Ta2Se5 (Pmmn) by r2SCAN+rVV10 -> hole conductivity effective mass (directional harmonic mean) 0.862 m_0
Nb<sub>2</sub>WTa<sub>5</sub>C<sub>6</sub> (Pm, no. 6) by DFT-PBEsol -> average volume per atom 12.0 Å³/atom